- Sr2AgAu intermetallic (space group #38): r²SCAN hyperbolic bandwidth 0.00 eV
- YMg2Cu9 intermetallic (space group #194): r²SCAN hyperbolic bandwidth 0.00 eV